DFT results

According to r2SCAN, SbB₃O₆ (space group C2) has a bulk modulus B of 59 GPa. At the r2SCAN level, C14 Laves phase ZrFe₂(101̄0) surface shows a work function of 3.74 eV. At the HSE06 level, In₃AlP₄ (space group P4̄3m) shows a magnetization M of 0.00 μB per atom. At the r2SCAN+U level, manganosite (MnO) shows a computed minimum direct band gap of 2.70 eV. At the r2SCAN level, MoZnAl₂ (space group I4/mmm) shows a ΔE_f of -0.30 eV atom⁻¹. At the r2SCAN level, rock-salt VC (space group Fm-3m) shows a bulk modulus B of 323 GPa. According to HSE06, SbAsTeSe₂ (space group R3m) has a computed minimum direct band gap of 0.72 eV and a computed band gap with SOC of 0.47 eV. At the the RPA on two polymorphs (on r2SCAN's orbitals) level, delta-Ni₂Si shows an energy above the other polymorph in the random phase approximation of -4 meV per atom. According to r2SCAN, Y₃RuIn (space group Pm3̄m) has a shear modulus of elasticity of 30 GPa and a modulus of elasticity of 77 GPa. According to r2SCAN, ZrNiAl-type HfRuP has an atomic volume of 14.9 Å3/atom. At the r2SCAN+rVV10 level, Pb₂SiSe₄(102̄) surface (space group P2₁/c) shows a γ_surf of 0.22 J m⁻². At the r2SCAN level, La₁₂Co₆Te (space group Im3̄) shows a maximum atomic magnetic moment μ_max of 0.96 μB, a J_s of 0.01 T, an abs(P(E_F)) of 3 % and an energy gain of the FM state over the most stable alternative spin configuration of -19 meV per magnetic atom.